Q: What does GGA-PBEsol give for the (210) surface of ScNi2Al (space group Fm-3m) (no spin)?
A: The surface energy is 2.0 J/m2.

Q: What does Meep, on r2SCAN give for orthorhombic La2InO (space group #63)?
A: The wire-grid extinction ratio at 193 nm is 12.9 dB and the wire-grid transmittance at 193 nm is 25 %.

Task: estimate the HSE06 with spin-orbit coupling result for cubic ordered Hg0.75Cd0.25Te (space group #215).
Answer: band gap by HSE06 with spin-orbit coupling 0.00 eV and inversion energy by HSE06 (negative if inverted) 0.01 eV

Task: estimate the r2SCAN+U result for Ruddlesden–Popper Sr4V3O10 (wavelength: 633, thickness: 10).
Answer: contrast of the reflectance between polarisations at 633 nm 12 points and redness a* less yellowness b* 7.2

Task: estimate the Meep, on r2SCAN+rVV10 result for tetragonal CaRu2P2 (space group #139).
Answer: wire-grid extinction ratio at 365 nm 22.4 dB and wire-grid transmittance at 365 nm 65 %

Task: estimate the PBEsol against the same mixture relaxed again result for Zr4SiC3 (space group P63/mmc) (compare: mixture).
Answer: energy in PBEsol above the mixture of its competing phases 44 meV per atom

Q: What does r2SCAN+rVV10 give for AgGaO2 (space group Pna21)?
A: The formation energy is -1.4 eV/atom.

Task: estimate the r²SCAN result for hexagonal MoOs3 (space group #194).
Answer: net magnetic moment 0.0 μB/atom